{"formula": "MoTiSi₄", "sg": "No. 11", "xc": "PET-MAD-S 1.6 (machine-learned potential)", "V/N [A^3/atom]": 14}
{"formula": "PdPt₃GeSi₃", "sg": "No. 6", "xc": "PBE", "a-axis length [Å]": 5.699, "unit-cell parameter b [Å]": 3.616, "lattice constant c [Å]": 6.084, "ρ [g cm⁻³]": 11.24, "average nearest-neighbour interatomic distance [Å]": 2.453, "∠(a, c) of the conventional cell [deg]": 90.09}